compound & space group & case & method & result \\
\hline
In$_{3}$SbSe$_{2}$ & I4/mmm & - & Eliashberg theory (on r2SCAN's linear response, with PBEsol's spin-orbit correction) & r2SCAN superconducting coherence length in the clean limit, including any spin-orbit correction 221 nm; product λ⟨ω²⟩ of EPC constant and mean square phonon frequency in r2SCAN, with any SOC correction 88 meV²; Allen–Dynes logarithmic average frequency 9.5 meV \\
Y$_{4}$TaN$_{5}$ & I4 & - & Eliashberg theory (on r2SCAN's linear response, with PBEsol's spin-orbit correction) & r2SCAN superconducting coherence length in the clean limit, including any spin-orbit correction 248 nm; product λ⟨ω²⟩ of EPC constant and mean square phonon frequency in r2SCAN, with any SOC correction 828 meV²; Allen–Dynes logarithmic average frequency 29.9 meV \\
Ta$_{2}$V$_{3}$Si & P6$_{3}$/mmc & - & Eliashberg theory (on r2SCAN's linear response, with PBEsol's spin-orbit correction) & r2SCAN superconducting coherence length in the clean limit, including any spin-orbit correction 18 nm; product λ⟨ω²⟩ of EPC constant and mean square phonon frequency in r2SCAN, with any SOC correction 477 meV²; Allen–Dynes logarithmic average frequency 19.3 meV \\
Y$_{2}$RuOs$_{3}$ & P6$_{3}$/mmc & - & Eliashberg theory (on r2SCAN's linear response, with PBEsol's spin-orbit correction) & r2SCAN superconducting coherence length in the clean limit, including any spin-orbit correction 17 nm; λ$_{ep}$⟨(ħω)²⟩ 217.8 meV²; α²F-weighted log-average phonon energy from r2SCAN, including any correction for SOC 12.8 meV \\
A15 Zr$_{3}$Au & - & - & Eliashberg theory (on r2SCAN's linear response, with PBEsol's spin-orbit correction) & r2SCAN superconducting coherence length in the clean limit, including any spin-orbit correction 103 nm; product λ⟨ω²⟩ of EPC constant and mean square phonon frequency in r2SCAN, with any SOC correction 168 meV²; α²F-weighted log-average phonon energy from r2SCAN, including any correction for SOC 14.6 meV \\
Sc$_{4}$SnS$_{2}$ & R-3m & spin-orbit: if heavy & Eliashberg theory (on r2SCAN's linear response, with PBEsol's spin-orbit correction) & r2SCAN superconducting coherence length in the clean limit, including any spin-orbit correction 551 nm; product λ⟨ω²⟩ of EPC constant and mean square phonon frequency in r2SCAN, with any SOC correction 158 meV² \\
Hf$_{5}$N$_{4}$ & R-3m & - & Eliashberg theory (on r2SCAN's linear response, with PBEsol's spin-orbit correction) & r2SCAN superconducting coherence length in the clean limit, including any spin-orbit correction 22 nm; product λ⟨ω²⟩ of EPC constant and mean square phonon frequency in r2SCAN, with any SOC correction 877 meV²; Allen–Dynes logarithmic average frequency 16.8 meV \\
HfZrN2 & R-3m & spin-orbit: if heavy & Eliashberg theory (on r2SCAN's linear response, with PBEsol's spin-orbit correction) & r2SCAN superconducting coherence length in the clean limit, including any spin-orbit correction 52 nm; relative spread of the superconducting gap over the Fermi surface (r2SCAN, with any SOC correction) 47 %; product λ⟨ω²⟩ of EPC constant and mean square phonon frequency in r2SCAN, with any SOC correction 1164 meV² \\
Sc$_{5}$Sb$_{4}$S & I4/mmm & - & Eliashberg theory (on r2SCAN's linear response, with PBEsol's spin-orbit correction) & r2SCAN superconducting coherence length in the clean limit, including any spin-orbit correction 407 nm; product λ⟨ω²⟩ of EPC constant and mean square phonon frequency in r2SCAN, with any SOC correction 90 meV²; α²F-weighted log-average phonon energy from r2SCAN, including any correction for SOC 7.9 meV \\
Ti3SnO & Cmcm & - & Eliashberg theory (on r2SCAN's linear response, with PBEsol's spin-orbit correction) & r2SCAN superconducting coherence length in the clean limit, including any spin-orbit correction 28 nm; product λ⟨ω²⟩ of EPC constant and mean square phonon frequency in r2SCAN, with any SOC correction 458 meV²; Allen–Dynes logarithmic average frequency 17.3 meV \\
HfZr$_{3}$N$_{4}$ & R-3m & - & Eliashberg theory (on r2SCAN's linear response, with PBEsol's spin-orbit correction) & r2SCAN superconducting coherence length in the clean limit, including any spin-orbit correction 53 nm; product λ⟨ω²⟩ of EPC constant and mean square phonon frequency in r2SCAN, with any SOC correction 1184 meV²; α²F-weighted log-average phonon energy from r2SCAN, including any correction for SOC 27.8 meV \\
Ta$_{5}$W & C2/m & - & Eliashberg theory (on r2SCAN's linear response, with PBEsol's spin-orbit correction) & r2SCAN superconducting coherence length in the clean limit, including any spin-orbit correction 106 nm; λ$_{ep}$⟨(ħω)²⟩ 161 meV²; α²F-weighted log-average phonon energy from r2SCAN, including any correction for SOC 13.3 meV \\
YHf$_{3}$N$_{4}$ & R-3m & spin-orbit: if heavy & Eliashberg theory (on r2SCAN's linear response, with PBEsol's spin-orbit correction) & r2SCAN superconducting coherence length in the clean limit, including any spin-orbit correction 103 nm; relative spread of the superconducting gap over the Fermi surface (r2SCAN, with any SOC correction) 47 %; product λ⟨ω²⟩ of EPC constant and mean square phonon frequency in r2SCAN, with any SOC correction 1038 meV² \\
HfZrN & P3m1 & - & Eliashberg theory (on r2SCAN's linear response, with PBEsol's spin-orbit correction) & r2SCAN superconducting coherence length in the clean limit, including any spin-orbit correction 37 nm; product λ⟨ω²⟩ of EPC constant and mean square phonon frequency in r2SCAN, with any SOC correction 572 meV²; α²F-weighted log-average phonon energy from r2SCAN, including any correction for SOC 18.3 meV \\
Pd$_{3}$Te$_{8}$ & R-3 & - & Eliashberg theory (on r2SCAN's linear response, with PBEsol's spin-orbit correction) & r2SCAN superconducting coherence length in the clean limit, including any spin-orbit correction 232 nm; product λ⟨ω²⟩ of EPC constant and mean square phonon frequency in r2SCAN, with any SOC correction 81 meV²; α²F-weighted log-average phonon energy from r2SCAN, including any correction for SOC 9.6 meV \\
HfNbC$_{2}$ & R-3m & - & Eliashberg theory (on r2SCAN's linear response, with PBEsol's spin-orbit correction) & r2SCAN superconducting coherence length in the clean limit, including any spin-orbit correction 101 nm; product λ⟨ω²⟩ of EPC constant and mean square phonon frequency in r2SCAN, with any SOC correction 1277 meV²; α²F-weighted log-average phonon energy from r2SCAN, including any correction for SOC 30.8 meV \\